Calculated properties

unpassivated clean InN(10-10) surface, reaction PH3(g) → PH2* + H* (dissociative adsorption; PH2 goes to the N atom and H to the In atom) at two bonded surface atoms (bare In and bare N), 1.61 nm² supercell
functional: r²SCAN+rVV10
d(P–N) at the TS (bond formed): 1.65 Å
d(H–In) at the TS (bond formed): 2.17 Å
d(P–H) at the TS (bond cleaved): 1.68 Å
lower bound on the imaginary frequency of the transition state: 678 cm-1